Computed values

formula & case & theory & remark & segregation energy from substitutional solution in bulk ruthenium (negative when the solute is bound) [eV] \\
\hline
Cr at the [11̄00](112̄1) STGB in hcp Ru (tilt axis [11̄00], boundary plane (112̄1)) & substituting on the most compressed Ru site, one solute atom per 0.84 nm² & r2SCAN meta-GGA & this method missed its lab check & -0.08 \\